Simulation summary

Ir(111) (clean surface), surface Ir atom (bonded to 9 Ir, and to C of the adsorbate; 0.2 Å above the adsorbate-free surface's top heavy atom) beside reacted Co(CO)3(NO) (split into C2CoNO3 (on Ir) and CO (on Ir)), adsorbate coverage of 0.98 per nm² | r²SCAN+rVV10 (remark: other products may be lower) | shortest bond length Ir-Ir: 2.70 Å | longest bond length Ir-Ir: 2.84 Å | bond length Ir-C (to the adsorbate): 1.84 Å